{"compound": "ScHfZnCd", "space_group": "P4mm", "method": "r2SCAN+rVV10", "volume [Å³/atom]": 19.4}
{"compound": "NaLiCdSnS3Se", "space_group": "P1, triclinic", "method": "r²SCAN", "volume [Å³/atom]": 25.6}
{"compound": "ordered Mg0.5Zn0.5Se", "space_group": "P-4m2, tetragonal", "system": "superlattice with a 1 + 1 repeat", "method": "rSCAN", "volume [Å³/atom]": 24.4}
{"compound": "Y2Co2CSi2", "space_group": "C2/m", "system": "at 1.5 GPa", "method": "GGA-PBEsol", "volume [Å³/atom]": 14.7}
{"compound": "ZrOsIrAl", "space_group": "F-43m, cubic", "method": "GGA-PBEsol", "volume [Å³/atom]": 15.4}
{"compound": "ordered Cd0.25Mg0.75O", "space_group": "P-4m2, tetragonal", "method": "HSE", "volume [Å³/atom]": 12.9}
{"compound": "Mo3Rh", "space_group": "Immm", "method": "SG4", "volume [Å³/atom]": 15.0}
{"compound": "Ta5Pt3", "space_group": "Cmmm", "method": "HSE03", "volume [Å³/atom]": 16.7}
{"compound": "RuAsSe", "space_group": "P2_1/c, monoclinic", "method": "PET-MAD-S 1.6 (machine-learned potential)", "volume [Å³/atom]": 17.7}
{"compound": "MgZn3Se2STe", "space_group": "Pm, monoclinic", "method": "GGA-PBEsol", "volume [Å³/atom]": 23.8}
{"compound": "ScGaAl2N4", "space_group": "P3m1, trigonal", "system": "uniaxial [0001] strain of -0.5%", "method": "LDA", "volume [Å³/atom]": 11.3}
{"compound": "ZrRhPtPd", "space_group": "Pmmm, orthorhombic", "method": "r2SCAN+SOC", "volume [Å³/atom]": 15.8}